First-principles data

| crystal | space group | system | theory | remark | result |
|---|---|---|---|---|---|
| PbNb3S6 | P63/mcm | neutral S vacancy, S-rich | DFT (r2SCAN) | - | unrelaxed formation energy 3.72 eV |
| Ge(TeO3)2(010) surface | P21/c, No. 14 | O termination above O, TeO and Ge | DFT (r2SCAN) | - | filled surface states above valence top 0.51 eV; tensile surface stress averaged over directions 0.1 N/m |
| Sr2ZnP2 | Ibam, No. 72 | Li_Zn defect | DD-RSH-CAM | - | transition level above valence band (0/-1) 0.02 eV; transition level below conduction band (0/-1) 1.59 eV |
| AgInTeS | Cc, No. 9 | Mn_In defect | hybrid DFT (HSE06) | - | transition level above valence band (0/-1) 0.18 eV; transition level below conduction band (0/-1) 0.97 eV |
| β-MoNi4(101) surface | - | Ni termination above Ni and Mo | DFT (r2SCAN) | - | surface energy 2.98 J/m2 |
| Sr3CaIr2O9(101) surface | P21/c, No. 14 | SrO0.5 (out of Sr3O) termination above a half-occupied layer of O and 3 O | DFT (r2SCAN) | - | work function 3.16 eV |
| Bi2AsS2 | C2/m, No. 12 | V_Bi defect, Wyckoff 4i, x = 0.27, y = 0, z = 0.83, growth conditions giving the defect its lowest formation energy | r2SCAN+rVV10 with HSE06 band edges | further charges may be stable | formation energy with Fermi level at valence band top (charge +1) 1.35 eV; formation energy with Fermi level at valence band top (charge 0) 1.78 eV; formation energy with Fermi level at valence band top (charge -1) 2.29 eV; formation energy with Fermi level at valence band top (charge -3) 2.96 eV |
| Dy2Au2In(110) surface | P4/mbm, No. 127 | a half-occupied layer of In termination above Dy | DFT (r2SCAN) | - | work function 3.89 eV |